Relaxed structures from a DFT study of interstitial C at the threading edge (a-type) dislocation in SiC (P63mc)

They can include metastable forms and reference structures, such as a clean host or a free molecule. Learned potentials proposed many of the starting structures, and made any amorphous part.

The defect in the dipole's cell (C241Si240, charge +1, net moment 1 μB), relaxed in r2SCAN:
481
Lattice="13.9724 -16.1839 0.0157 16.7774 16.1839 -0.0009 0 0 10.0766" pbc="T T T"
Si 19.747 -5.717 0.013
Si 3.011 -3.277 0.005
Si 8.898 -3.334 0.009
Si 11.842 -3.201 0.01
Si 14.883 -3.146 0.009
Si 18.015 -3.047 0.01
Si 9.937 -0.521 0.008
Si 12.945 -0.445 0.008
Si 15.993 -0.386 0.013
Si 19.113 -0.261 0.028
Si 23.382 -0.298 0.01
Si 4.056 2.114 0.011
Si 7.646 2.106 0.025
Si 10.841 2.248 0.005
Si 9.006 4.926 0.003
Si 4.806 -0.776 0.077
Si 7.108 -0.803 0.11
C 5.956 -3.48 1.849
C 18.748 -0.116 1.833
C 14.857 -13.964 1.898
C 10.434 -11.255 1.886
C 13.502 -11.275 1.896
C 16.635 -11.303 1.908
C 8.993 -8.609 1.882
C 12.037 -8.609 1.892
C 15.117 -8.585 1.901
C 18.236 -8.545 1.908
C 21.332 -8.512 1.911
C 7.48 -6.021 1.875
C 10.497 -5.97 1.887
C 13.524 -5.906 1.897
C 16.611 -5.84 1.901
C 19.76 -5.685 1.914
C 22.888 -5.702 1.908
C 8.901 -3.368 1.885
C 3.024 -3.273 1.887
C 11.842 -3.227 1.898
C 14.872 -3.165 1.903
C 17.994 -3.05 1.91
C 24.634 -3.069 1.898
C 21.379 -2.806 1.909
C 7.288 -0.758 1.937
C 4.676 -0.685 1.927
C 1.844 -0.495 1.874
C 10.023 -0.542 1.887
C 12.951 -0.454 1.893
C 15.936 -0.389 1.9
C 26.571 -0.414 1.894
C 29.61 -0.446 1.894
C 23.541 -0.314 1.9
C 4.115 2.101 1.897
C 7.506 2.065 1.907
C 10.769 2.221 1.897
C 28.531 2.25 1.888
C 13.867 2.302 1.888
C 25.52 2.307 1.872
C 16.827 2.409 1.871
C 22.593 2.446 1.87
C 19.752 2.516 1.869
C 5.822 4.831 1.895
C 8.974 4.903 1.903
C 12.097 4.985 1.894
C 15.153 5.039 1.885
C 24.189 5.003 1.876
C 18.166 5.081 1.878
C 21.184 5.107 1.874
C 22.721 7.63 1.875
C 10.463 7.697 1.894
C 13.563 7.701 1.888
C 16.617 7.703 1.883
C 19.654 7.674 1.878
C 21.2 10.203 1.873
C 18.181 10.318 1.882
C 12.06 10.392 1.886
C 15.144 10.37 1.885
C 16.825 13.025 1.886
C 13.776 13.059 1.886
Si 13.229 -14.861 2.524
Si 11.93 -12.162 2.522
Si 15.027 -12.18 2.523
Si 10.501 -9.496 2.522
Si 13.567 -9.494 2.525
Si 16.674 -9.483 2.527
Si 19.791 -9.491 2.527
Si 8.995 -6.871 2.522
Si 5.946 -6.834 2.52
Si 12.025 -6.841 2.525
Si 15.089 -6.785 2.527
Si 18.212 -6.691 2.529
Si 21.322 -6.644 2.53
Si 4.45 -4.261 2.514
Si 7.451 -4.303 2.515
Si 10.413 -4.218 2.523
Si 13.399 -4.122 2.527
Si 16.49 -4.04 2.531
Si 26.151 -4.008 2.529
Si 22.965 -3.858 2.53
Si 19.705 -3.796 2.541
Si 5.973 -1.78 2.511
Si 8.719 -1.621 2.522
Si 3.194 -1.511 2.533
Si 11.554 -1.44 2.524
Si 14.524 -1.38 2.528
Si 28.033 -1.35 2.526
Si 17.579 -1.29 2.543
Si 24.972 -1.306 2.519
Si 21.821 -0.936 2.491
Si 5.724 0.971 2.471
Si 9.279 1.182 2.508
Si 2.383 1.254 2.504
Si 12.424 1.323 2.518
Si 15.449 1.393 2.522
Si 26.953 1.356 2.519
Si 21.14 1.489 2.474
Si 23.98 1.453 2.506
Si 18.348 1.564 2.512
Si 4.216 3.921 2.501
Si 7.42 3.905 2.502
Si 10.587 4.028 2.513
Si 13.673 4.094 2.517
Si 25.66 4.071 2.515
Si 16.687 4.164 2.517
Si 19.694 4.244 2.514
Si 22.651 4.186 2.513
Si 8.925 6.742 2.517
Si 24.229 6.744 2.517
Si 12.03 6.79 2.518
Si 15.098 6.809 2.519
Si 18.134 6.822 2.518
Si 21.182 6.825 2.52
Si 19.668 9.4 2.52
Si 10.474 9.523 2.516
Si 13.589 9.484 2.517
Si 16.645 9.46 2.519
Si 15.268 12.14 2.517
Si 18.273 12.069 2.52
Si 17.077 14.8 2.514
C 5.955 -1.87 4.328
C 13.272 -14.867 4.423
C 11.947 -12.171 4.418
C 15.043 -12.185 4.423
C 10.506 -9.508 4.413
C 13.574 -9.5 4.421
C 16.68 -9.486 4.429
C 19.793 -9.504 4.436
C 8.995 -6.888 4.405
C 12.024 -6.854 4.416
C 5.942 -6.846 4.4
C 15.087 -6.79 4.427
C 18.215 -6.696 4.436
C 21.324 -6.653 4.438
C 4.443 -4.29 4.387
C 7.452 -4.336 4.391
C 10.409 -4.246 4.406
C 13.38 -4.137 4.421
C 16.478 -4.038 4.434
C 26.165 -4.01 4.431
C 22.957 -3.859 4.443
C 19.716 -3.79 4.446
C 8.747 -1.7 4.402
C 3.236 -1.534 4.407
C 11.517 -1.468 4.418
C 14.492 -1.4 4.42
C 28.074 -1.362 4.421
C 17.581 -1.284 4.426
C 24.995 -1.312 4.411
C 5.665 1.054 4.416
C 9.254 1.179 4.425
C 2.418 1.257 4.416
C 12.375 1.309 4.422
C 26.989 1.345 4.414
C 15.403 1.372 4.421
C 24.005 1.429 4.398
C 21.097 1.465 4.431
C 18.311 1.55 4.413
C 4.219 3.929 4.412
C 7.411 3.878 4.417
C 10.573 4.015 4.417
C 13.655 4.077 4.417
C 16.674 4.145 4.413
C 25.668 4.055 4.41
C 19.679 4.244 4.392
C 22.644 4.154 4.394
C 8.919 6.727 4.42
C 24.226 6.728 4.404
C 12.023 6.78 4.418
C 15.093 6.798 4.413
C 18.127 6.814 4.403
C 21.179 6.814 4.398
C 19.665 9.387 4.398
C 10.472 9.517 4.421
C 13.594 9.478 4.414
C 16.65 9.453 4.406
C 15.289 12.131 4.409
C 18.29 12.057 4.4
C 17.125 14.783 4.409
C 21.77 -1.002 4.476
C 20.786 0.045 4.673
Si 14.888 -13.97 5.046
Si 10.447 -11.264 5.042
Si 13.517 -11.282 5.043
Si 16.641 -11.31 5.04
Si 8.994 -8.62 5.041
Si 12.04 -8.618 5.043
Si 15.118 -8.592 5.045
Si 18.236 -8.561 5.047
Si 21.331 -8.532 5.049
Si 7.476 -6.04 5.041
Si 10.49 -5.989 5.043
Si 13.513 -5.918 5.046
Si 16.601 -5.846 5.05
Si 19.756 -5.716 5.049
Si 22.896 -5.723 5.05
Si 5.951 -3.527 5.046
Si 8.89 -3.425 5.049
Si 3.05 -3.289 5.034
Si 11.811 -3.245 5.045
Si 14.835 -3.176 5.048
Si 4.79 -0.705 5.001
Si 15.885 -0.396 5.05
Si 26.628 -0.42 5.044
Si 23.593 -0.298 5.025
Si 7.494 2.021 5.039
Si 4.115 2.113 5.022
Si 10.741 2.212 5.041
Si 28.567 2.241 5.044
Si 13.829 2.285 5.046
Si 25.548 2.296 5.045
Si 22.614 2.42 5.03
Si 19.696 2.543 5.043
Si 5.821 4.815 5.032
Si 8.964 4.876 5.029
Si 12.084 4.971 5.036
Si 15.14 5.026 5.041
Si 24.192 4.991 5.037
Si 18.148 5.082 5.04
Si 21.179 5.097 5.035
Si 22.718 7.622 5.039
Si 10.462 7.68 5.034
Si 13.562 7.693 5.037
Si 16.615 7.7 5.038
Si 19.652 7.667 5.037
Si 21.198 10.189 5.039
Si 18.19 10.312 5.035
Si 12.071 10.387 5.036
Si 15.157 10.364 5.036
Si 16.858 13.016 5.035
Si 13.811 13.053 5.033
Si 24.661 -3.07 5.052
Si 17.969 -3.049 5.058
Si 21.384 -2.891 5.06
Si 7.263 -1.022 5.098
Si 9.952 -0.561 5.066
Si 1.921 -0.506 5.056
Si 12.887 -0.471 5.051
Si 29.671 -0.455 5.052
Si 18.85 -0.109 5.069
Si 16.797 2.388 5.057
C 14.874 -13.966 6.94
C 10.44 -11.252 6.927
C 13.507 -11.271 6.932
C 16.631 -11.301 6.936
C 9 -8.591 6.921
C 12.037 -8.6 6.93
C 15.115 -8.584 6.938
C 18.235 -8.563 6.946
C 21.332 -8.528 6.948
C 7.482 -6.007 6.915
C 10.489 -5.953 6.925
C 13.515 -5.899 6.935
C 16.608 -5.843 6.946
C 19.749 -5.719 6.949
C 5.952 -3.503 6.907
C 8.866 -3.354 6.915
C 3.042 -3.286 6.903
C 11.806 -3.221 6.928
C 14.848 -3.165 6.938
C 24.61 -3.058 6.945
C 5.131 -0.786 6.875
C 6.768 -0.808 6.89
C 2.043 -0.51 6.938
C 9.796 -0.547 6.943
C 12.853 -0.465 6.936
C 29.69 -0.453 6.939
C 15.882 -0.411 6.933
C 26.614 -0.421 6.932
C 18.877 -0.3 6.936
C 23.562 -0.335 6.9
C 4.113 2.118 6.926
C 7.581 2.096 6.937
C 10.786 2.234 6.937
C 28.55 2.246 6.932
C 13.865 2.296 6.936
C 25.524 2.298 6.927
C 16.856 2.36 6.939
C 22.619 2.517 6.888
C 19.744 2.562 6.902
C 5.831 4.809 6.933
C 8.991 4.912 6.925
C 12.104 4.992 6.928
C 15.161 5.031 6.928
C 24.2 5.036 6.914
C 18.162 5.102 6.917
C 21.182 5.156 6.9
C 10.466 7.698 6.93
C 13.567 7.707 6.927
C 16.617 7.717 6.92
C 19.649 7.697 6.912
C 22.723 7.658 6.913
C 21.197 10.214 6.911
C 18.185 10.329 6.915
C 12.057 10.402 6.929
C 15.151 10.38 6.923
C 16.853 13.028 6.918
C 13.789 13.064 6.921
C 22.877 -5.707 6.95
C 17.986 -3.066 6.951
C 21.305 -2.835 6.956
Si 4.578 -2.495 7.545
Si 22.332 0.827 7.55
Si 16.529 -13.106 7.569
Si 13.366 -13.047 7.566
Si 11.992 -10.37 7.563
Si 15.085 -10.387 7.565
Si 18.23 -10.421 7.568
Si 8.962 -10.324 7.561
Si 7.487 -7.72 7.561
Si 10.517 -7.709 7.563
Si 13.563 -7.69 7.564
Si 16.658 -7.665 7.567
Si 19.774 -7.595 7.569
Si 22.874 -7.569 7.57
Si 5.955 -5.187 7.563
Si 8.958 -5.1 7.567
Si 11.96 -5.007 7.564
Si 15.014 -4.964 7.566
Si 18.123 -4.878 7.568
Si 24.495 -4.857 7.567
Si 21.306 -4.75 7.572
Si 7.338 -2.547 7.569
Si 10.238 -2.33 7.565
Si 13.243 -2.255 7.565
Si 16.31 -2.194 7.567
Si 26.271 -2.192 7.565
Si 19.476 -2.051 7.569
Si 23.086 -2.079 7.563
Si 3.762 0.343 7.566
Si 8.081 0.34 7.587
Si 0.572 0.447 7.559
Si 11.22 0.455 7.571
Si 14.273 0.515 7.568
Si 25.18 0.538 7.562
Si 28.226 0.48 7.567
Si 17.267 0.59 7.576
Si 20.089 0.878 7.562
Si 5.841 2.935 7.57
Si 9.119 3.1 7.559
Si 12.268 3.199 7.562
Si 27.083 3.172 7.563
Si 15.309 3.257 7.567
Si 24.128 3.309 7.554
Si 18.247 3.375 7.566
Si 21.192 3.467 7.553
Si 7.387 5.788 7.555
Si 10.516 5.873 7.555
Si 13.611 5.921 7.558
Si 22.714 5.947 7.559
Si 16.642 5.967 7.559
Si 19.659 5.984 7.559
Si 21.189 8.503 7.558
Si 12.022 8.603 7.555
Si 15.101 8.609 7.557
Si 18.145 8.586 7.556
Si 19.73 11.154 7.555
Si 13.642 11.285 7.553
Si 16.709 11.259 7.554
Si 18.429 13.9 7.554
Si 15.391 13.958 7.552
C 8.95 -10.32 9.443
C 7.489 -7.706 9.441
C 5.96 -5.156 9.434
C 8.975 -5.082 9.449
C 4.522 -2.48 9.428
C 7.397 -2.505 9.435
C 3.571 0.372 9.435
C 8.279 0.381 9.443
C 22.042 0.832 9.436
C 20.404 0.872 9.441
C 27.044 3.182 9.447
C 15.354 3.275 9.449
C 24.095 3.309 9.429
C 18.296 3.376 9.435
C 21.201 3.507 9.42
C 16.658 5.97 9.445
C 19.665 5.998 9.437
C 22.719 5.961 9.435
C 21.195 8.514 9.439
C 15.1 8.616 9.449
C 18.142 8.593 9.444
C 19.716 11.16 9.444
C 13.623 11.294 9.449
C 16.692 11.269 9.448
C 18.377 13.912 9.445
C 15.341 13.967 9.447
C 14.443 -15.724 9.458
C 16.498 -13.095 9.472
C 13.327 -13.038 9.46
C 11.978 -10.362 9.455
C 15.073 -10.378 9.466
C 18.23 -10.418 9.474
C 10.518 -7.701 9.451
C 13.565 -7.679 9.461
C 16.662 -7.656 9.469
C 19.774 -7.578 9.477
C 22.875 -7.558 9.475
C 11.977 -4.989 9.459
C 15.033 -4.948 9.465
C 18.138 -4.863 9.471
C 24.482 -4.849 9.467
C 21.309 -4.738 9.483
C 10.291 -2.304 9.455
C 13.298 -2.237 9.462
C 16.369 -2.178 9.47
C 26.221 -2.184 9.464
C 19.553 -2.051 9.488
C 23.038 -2.076 9.467
C 11.333 0.48 9.453
C 14.374 0.534 9.458
C 25.05 0.547 9.454
C 28.14 0.489 9.457
C 17.413 0.613 9.453
C 5.845 2.897 9.468
C 9.153 3.12 9.467
C 12.311 3.216 9.459
C 7.388 5.795 9.462
C 10.528 5.887 9.46
C 13.626 5.932 9.452
C 12.021 8.612 9.453
Si 14.826 -13.959 10.085
Si 13.488 -11.263 10.083
Si 16.615 -11.296 10.087
Si 10.423 -11.24 10.079
Si 8.994 -8.58 10.079
Si 12.033 -8.591 10.082
Si 15.11 -8.576 10.084
Si 18.232 -8.557 10.086
Si 21.331 -8.52 10.089
Si 7.482 -5.983 10.08
Si 10.498 -5.944 10.082
Si 13.525 -5.886 10.083
Si 16.614 -5.833 10.083
Si 22.882 -5.711 10.084
Si 5.952 -3.439 10.063
Si 24.59 -3.049 10.079
Si 21.314 -2.869 10.075
Si 1.913 -0.498 10.068
Si 26.526 -0.407 10.083
Si 29.611 -0.442 10.085
Si 13.921 2.312 10.079
Si 25.479 2.314 10.07
Si 28.504 2.256 10.08
Si 16.914 2.381 10.072
Si 22.57 2.516 10.068
Si 19.814 2.552 10.072
Si 5.831 4.809 10.072
Si 12.124 5.004 10.077
Si 15.181 5.046 10.076
Si 24.187 5.042 10.075
Si 18.185 5.109 10.078
Si 21.187 5.178 10.08
Si 10.474 7.705 10.074
Si 13.572 7.716 10.074
Si 16.622 7.722 10.076
Si 19.654 7.713 10.078
Si 22.727 7.671 10.077
Si 21.202 10.236 10.077
Si 18.176 10.335 10.077
Si 12.052 10.409 10.07
Si 15.142 10.388 10.074
Si 16.819 13.04 10.076
Si 13.759 13.075 10.072

The defect in the dipole's cell (C241Si240, charge -1, net moment 1 μB), relaxed in r2SCAN:
481
Lattice="13.9724 -16.1839 0.0157 16.7774 16.1839 -0.0009 0 0 10.0766" pbc="T T T"
Si 19.749 -5.706 0.012
Si 3.008 -3.281 0.004
Si 8.895 -3.332 0.01
Si 11.841 -3.197 0.011
Si 14.885 -3.138 0.014
Si 18.02 -3.033 0.022
Si 9.933 -0.519 0.009
Si 12.944 -0.441 0.013
Si 15.998 -0.377 0.033
Si 23.386 -0.292 0.021
Si 4.058 2.115 0.009
Si 7.647 2.109 0.023
Si 10.844 2.25 0.005
Si 13.927 2.31 0.006
Si 16.924 2.37 0.006
Si 9.007 4.929 0.001
Si 4.801 -0.778 0.077
Si 7.101 -0.8 0.112
Si 19.115 -0.254 0.115
C 5.952 -3.483 1.849
C 14.861 -13.964 1.896
C 10.436 -11.254 1.884
C 13.503 -11.273 1.894
C 16.637 -11.302 1.906
C 8.994 -8.607 1.882
C 12.036 -8.607 1.891
C 15.116 -8.583 1.9
C 18.236 -8.542 1.906
C 21.332 -8.509 1.909
C 7.478 -6.021 1.876
C 10.494 -5.967 1.888
C 13.52 -5.905 1.897
C 16.608 -5.835 1.902
C 19.759 -5.679 1.913
C 22.889 -5.699 1.905
C 8.893 -3.364 1.886
C 3.022 -3.277 1.886
C 11.834 -3.225 1.899
C 14.863 -3.165 1.905
C 24.638 -3.071 1.897
C 17.986 -3.043 1.915
C 21.382 -2.8 1.901
C 7.273 -0.753 1.941
C 4.668 -0.69 1.926
C 1.843 -0.497 1.872
C 10.009 -0.54 1.888
C 12.932 -0.453 1.896
C 15.912 -0.396 1.912
C 26.586 -0.414 1.892
C 29.615 -0.446 1.892
C 23.573 -0.318 1.883
C 18.847 -0.157 1.905
C 4.12 2.099 1.895
C 7.508 2.067 1.906
C 10.768 2.224 1.897
C 13.868 2.302 1.89
C 25.524 2.308 1.872
C 28.536 2.251 1.886
C 16.844 2.395 1.879
C 19.761 2.504 1.862
C 22.601 2.455 1.864
C 5.823 4.832 1.892
C 8.975 4.905 1.901
C 12.098 4.986 1.894
C 15.158 5.033 1.887
C 24.192 5.007 1.876
C 18.17 5.074 1.878
C 21.186 5.103 1.875
C 22.721 7.628 1.876
C 10.464 7.698 1.892
C 13.565 7.699 1.887
C 16.618 7.699 1.883
C 19.654 7.67 1.878
C 21.199 10.2 1.874
C 18.18 10.315 1.882
C 12.061 10.392 1.884
C 15.145 10.367 1.884
C 16.825 13.023 1.885
C 13.779 13.058 1.884
Si 13.229 -14.861 2.522
Si 11.929 -12.162 2.52
Si 15.028 -12.179 2.52
Si 10.5 -9.497 2.521
Si 13.567 -9.491 2.524
Si 16.676 -9.479 2.525
Si 19.791 -9.484 2.524
Si 8.994 -6.872 2.522
Si 5.944 -6.84 2.52
Si 12.024 -6.839 2.524
Si 15.09 -6.779 2.526
Si 18.214 -6.678 2.527
Si 21.321 -6.631 2.527
Si 4.446 -4.266 2.514
Si 7.447 -4.305 2.516
Si 10.408 -4.214 2.524
Si 13.397 -4.117 2.528
Si 16.493 -4.022 2.532
Si 26.146 -4.005 2.527
Si 19.71 -3.761 2.539
Si 22.953 -3.839 2.525
Si 5.964 -1.784 2.512
Si 8.708 -1.615 2.524
Si 3.189 -1.515 2.531
Si 11.545 -1.436 2.525
Si 14.518 -1.373 2.53
Si 24.971 -1.3 2.515
Si 28.035 -1.349 2.524
Si 17.607 -1.242 2.536
Si 21.823 -0.884 2.517
Si 5.738 0.962 2.467
Si 9.284 1.188 2.507
Si 2.385 1.253 2.502
Si 12.43 1.323 2.519
Si 15.464 1.384 2.523
Si 23.97 1.447 2.502
Si 26.95 1.355 2.518
Si 18.383 1.497 2.507
Si 21.152 1.454 2.491
Si 4.218 3.921 2.498
Si 7.422 3.909 2.5
Si 10.59 4.03 2.512
Si 13.679 4.09 2.518
Si 16.698 4.142 2.517
Si 25.657 4.067 2.513
Si 19.698 4.216 2.511
Si 22.653 4.172 2.512
Si 8.925 6.747 2.514
Si 24.228 6.739 2.517
Si 12.03 6.79 2.516
Si 15.101 6.801 2.518
Si 18.136 6.809 2.518
Si 21.182 6.814 2.52
Si 19.666 9.393 2.519
Si 10.47 9.529 2.513
Si 13.588 9.482 2.515
Si 16.644 9.453 2.518
Si 15.265 12.138 2.515
Si 18.27 12.064 2.519
Si 17.077 14.799 2.513
C 5.951 -1.872 4.329
C 13.272 -14.867 4.422
C 11.948 -12.171 4.416
C 15.044 -12.184 4.421
C 10.506 -9.508 4.412
C 13.574 -9.499 4.42
C 16.68 -9.483 4.427
C 19.793 -9.5 4.434
C 8.994 -6.887 4.406
C 12.021 -6.853 4.416
C 5.942 -6.848 4.401
C 15.085 -6.787 4.427
C 18.214 -6.69 4.435
C 21.323 -6.647 4.435
C 4.441 -4.293 4.387
C 7.449 -4.336 4.392
C 10.404 -4.244 4.407
C 13.374 -4.134 4.423
C 16.473 -4.034 4.436
C 26.169 -4.011 4.429
C 22.965 -3.862 4.439
C 19.719 -3.777 4.446
C 8.74 -1.696 4.403
C 3.232 -1.537 4.406
C 11.51 -1.464 4.42
C 14.483 -1.396 4.426
C 28.075 -1.361 4.42
C 17.568 -1.273 4.437
C 24.997 -1.309 4.411
C 21.791 -1.013 4.449
C 5.668 1.05 4.414
C 9.253 1.183 4.425
C 2.419 1.256 4.414
C 12.373 1.311 4.424
C 26.989 1.345 4.413
C 15.401 1.371 4.424
C 23.997 1.423 4.398
C 18.311 1.548 4.419
C 21.098 1.477 4.404
C 4.22 3.93 4.409
C 7.412 3.881 4.415
C 10.573 4.017 4.417
C 13.655 4.077 4.418
C 16.674 4.142 4.415
C 25.669 4.053 4.408
C 19.678 4.241 4.391
C 22.647 4.152 4.395
C 8.919 6.731 4.418
C 24.227 6.728 4.404
C 12.024 6.78 4.417
C 15.094 6.796 4.413
C 18.127 6.811 4.403
C 21.18 6.812 4.399
C 16.649 9.45 4.406
C 19.664 9.384 4.398
C 10.474 9.517 4.419
C 13.595 9.477 4.413
C 15.29 12.13 4.408
C 18.288 12.055 4.399
C 17.124 14.782 4.409
C 20.75 0.037 4.756
Si 14.887 -13.97 5.043
Si 10.442 -11.267 5.04
Si 13.514 -11.281 5.041
Si 16.641 -11.307 5.038
Si 8.991 -8.622 5.041
Si 12.037 -8.617 5.042
Si 15.117 -8.588 5.043
Si 18.237 -8.551 5.044
Si 21.331 -8.52 5.045
Si 7.474 -6.042 5.042
Si 10.488 -5.987 5.043
Si 13.511 -5.913 5.045
Si 16.601 -5.835 5.049
Si 19.756 -5.691 5.044
Si 22.897 -5.712 5.045
Si 5.948 -3.529 5.047
Si 8.886 -3.423 5.049
Si 3.047 -3.293 5.033
Si 11.809 -3.242 5.045
Si 14.835 -3.169 5.049
Si 24.658 -3.064 5.046
Si 4.785 -0.707 5
Si 29.667 -0.456 5.05
Si 26.616 -0.423 5.04
Si 23.554 -0.318 5.024
Si 7.501 2.025 5.038
Si 4.117 2.112 5.019
Si 10.747 2.214 5.041
Si 28.561 2.238 5.042
Si 13.839 2.28 5.047
Si 25.531 2.287 5.04
Si 22.585 2.401 5.029
Si 19.712 2.524 5.034
Si 5.822 4.821 5.029
Si 8.967 4.881 5.028
Si 12.089 4.97 5.036
Si 15.146 5.019 5.041
Si 24.186 4.984 5.035
Si 18.153 5.07 5.038
Si 21.179 5.085 5.031
Si 22.716 7.615 5.038
Si 10.464 7.684 5.032
Si 13.565 7.691 5.036
Si 16.617 7.693 5.037
Si 19.652 7.659 5.037
Si 21.196 10.184 5.039
Si 18.189 10.307 5.035
Si 12.071 10.389 5.034
Si 15.156 10.362 5.035
Si 16.856 13.014 5.034
Si 13.809 13.054 5.03
Si 17.967 -3.026 5.056
Si 21.406 -2.851 5.053
Si 7.256 -1.017 5.097
Si 9.95 -0.56 5.066
Si 1.918 -0.507 5.055
Si 12.89 -0.471 5.053
Si 15.9 -0.402 5.051
Si 18.889 -0.115 5.072
Si 16.811 2.376 5.059
C 14.875 -13.965 6.938
C 10.441 -11.251 6.925
C 13.507 -11.269 6.931
C 16.632 -11.299 6.934
C 9 -8.59 6.921
C 12.037 -8.599 6.929
C 15.114 -8.582 6.937
C 18.234 -8.558 6.944
C 21.332 -8.524 6.945
C 7.48 -6.007 6.916
C 10.487 -5.952 6.925
C 13.513 -5.897 6.935
C 16.605 -5.84 6.945
C 19.748 -5.712 6.946
C 22.878 -5.704 6.947
C 5.949 -3.504 6.908
C 8.862 -3.352 6.915
C 3.04 -3.288 6.903
C 11.802 -3.219 6.929
C 14.843 -3.162 6.94
C 24.612 -3.055 6.942
C 5.127 -0.787 6.875
C 6.763 -0.808 6.891
C 2.041 -0.511 6.936
C 9.79 -0.544 6.943
C 12.845 -0.462 6.939
C 29.691 -0.452 6.937
C 15.871 -0.408 6.939
C 26.616 -0.419 6.929
C 23.568 -0.329 6.908
C 4.113 2.118 6.923
C 7.581 2.098 6.936
C 10.785 2.237 6.937
C 28.552 2.247 6.93
C 13.862 2.297 6.938
C 25.527 2.299 6.923
C 16.852 2.356 6.942
C 19.745 2.55 6.903
C 22.623 2.513 6.893
C 5.831 4.812 6.931
C 8.991 4.915 6.924
C 12.104 4.993 6.928
C 15.161 5.029 6.928
C 24.202 5.035 6.913
C 18.163 5.097 6.917
C 21.183 5.149 6.9
C 10.466 7.7 6.928
C 13.567 7.706 6.927
C 16.617 7.713 6.92
C 19.649 7.693 6.912
C 22.723 7.654 6.914
C 21.196 10.211 6.912
C 18.185 10.326 6.915
C 12.058 10.403 6.928
C 15.151 10.379 6.922
C 16.853 13.027 6.917
C 13.789 13.065 6.92
C 17.979 -3.064 6.953
C 21.307 -2.831 6.956
C 18.847 -0.306 6.96
Si 4.575 -2.498 7.545
Si 16.529 -13.104 7.566
Si 13.363 -13.047 7.563
Si 11.99 -10.37 7.561
Si 15.084 -10.384 7.563
Si 18.23 -10.414 7.565
Si 8.959 -10.328 7.559
Si 7.485 -7.724 7.561
Si 10.515 -7.709 7.562
Si 13.563 -7.687 7.564
Si 16.658 -7.657 7.566
Si 19.775 -7.582 7.566
Si 22.875 -7.56 7.567
Si 5.954 -5.19 7.563
Si 8.956 -5.099 7.567
Si 11.959 -5.004 7.564
Si 15.014 -4.957 7.567
Si 18.122 -4.867 7.569
Si 24.494 -4.85 7.565
Si 21.305 -4.731 7.568
Si 7.335 -2.546 7.57
Si 10.236 -2.328 7.566
Si 13.243 -2.251 7.566
Si 16.31 -2.186 7.572
Si 26.266 -2.189 7.563
Si 23.082 -2.068 7.565
Si 19.462 -2.031 7.586
Si 3.759 0.343 7.565
Si 8.079 0.341 7.586
Si 0.569 0.447 7.556
Si 11.22 0.457 7.572
Si 14.276 0.513 7.572
Si 25.172 0.538 7.559
Si 28.221 0.479 7.564
Si 17.268 0.582 7.597
Si 22.315 0.819 7.558
Si 20.087 0.854 7.572
Si 5.842 2.939 7.568
Si 9.122 3.103 7.558
Si 12.274 3.198 7.563
Si 27.078 3.169 7.56
Si 15.317 3.25 7.571
Si 24.123 3.302 7.554
Si 18.253 3.36 7.566
Si 21.191 3.451 7.554
Si 7.388 5.795 7.552
Si 10.519 5.876 7.554
Si 13.616 5.918 7.558
Si 22.712 5.937 7.558
Si 16.647 5.958 7.559
Si 19.661 5.972 7.559
Si 21.188 8.496 7.558
Si 12.023 8.605 7.554
Si 15.103 8.606 7.556
Si 18.146 8.579 7.556
Si 19.728 11.149 7.555
Si 13.64 11.286 7.552
Si 16.708 11.256 7.553
Si 18.426 13.898 7.553
Si 15.388 13.958 7.55
C 8.951 -10.319 9.442
C 7.488 -7.706 9.441
C 5.958 -5.157 9.434
C 4.519 -2.483 9.427
C 7.392 -2.503 9.437
C 3.57 0.372 9.433
C 8.271 0.382 9.443
C 25.06 0.553 9.448
C 22.043 0.831 9.45
C 27.048 3.184 9.445
C 24.099 3.31 9.426
C 18.297 3.372 9.434
C 21.202 3.504 9.418
C 16.66 5.967 9.445
C 19.666 5.995 9.437
C 22.719 5.959 9.435
C 21.194 8.512 9.439
C 15.101 8.615 9.449
C 18.143 8.59 9.444
C 19.715 11.157 9.444
C 13.624 11.294 9.448
C 16.692 11.267 9.448
C 18.377 13.911 9.444
C 15.343 13.967 9.446
C 14.446 -15.723 9.456
C 16.501 -13.094 9.47
C 13.33 -13.036 9.458
C 11.979 -10.36 9.454
C 15.074 -10.376 9.464
C 18.23 -10.415 9.472
C 10.518 -7.699 9.451
C 13.565 -7.677 9.461
C 16.661 -7.653 9.468
C 19.774 -7.575 9.474
C 22.875 -7.556 9.473
C 8.972 -5.08 9.45
C 11.974 -4.987 9.46
C 15.031 -4.945 9.465
C 18.136 -4.861 9.472
C 24.482 -4.847 9.465
C 21.309 -4.739 9.477
C 10.285 -2.302 9.455
C 13.293 -2.234 9.463
C 16.365 -2.174 9.474
C 26.223 -2.182 9.462
C 19.553 -2.051 9.5
C 23.041 -2.075 9.467
C 11.325 0.482 9.453
C 14.364 0.536 9.462
C 28.145 0.491 9.454
C 17.407 0.619 9.464
C 20.401 0.862 9.456
C 5.845 2.899 9.466
C 9.151 3.122 9.466
C 12.31 3.218 9.46
C 15.355 3.274 9.452
C 7.388 5.798 9.46
C 10.528 5.889 9.459
C 13.627 5.931 9.453
C 12.022 8.612 9.452
Si 14.826 -13.958 10.082
Si 13.488 -11.261 10.081
Si 16.617 -11.293 10.085
Si 10.422 -11.241 10.077
Si 8.993 -8.582 10.079
Si 12.033 -8.59 10.081
Si 15.112 -8.572 10.082
Si 18.234 -8.55 10.084
Si 21.331 -8.514 10.086
Si 7.48 -5.985 10.081
Si 10.497 -5.942 10.082
Si 13.526 -5.882 10.083
Si 16.617 -5.824 10.084
Si 22.877 -5.703 10.082
Si 5.949 -3.44 10.064
Si 24.583 -3.042 10.08
Si 21.307 -2.859 10.083
Si 1.911 -0.498 10.067
Si 26.523 -0.403 10.082
Si 29.609 -0.441 10.083
Si 25.476 2.312 10.07
Si 28.502 2.256 10.077
Si 19.818 2.538 10.08
Si 22.57 2.511 10.079
Si 5.831 4.814 10.069
Si 12.127 5.004 10.077
Si 15.185 5.039 10.078
Si 24.186 5.035 10.075
Si 18.188 5.096 10.079
Si 21.187 5.165 10.083
Si 10.473 7.708 10.072
Si 13.572 7.713 10.074
Si 16.623 7.715 10.076
Si 19.654 7.704 10.078
Si 22.726 7.664 10.077
Si 21.2 10.231 10.077
Si 18.175 10.33 10.076
Si 12.049 10.412 10.068
Si 15.14 10.386 10.073
Si 16.816 13.038 10.075
Si 13.755 13.077 10.071
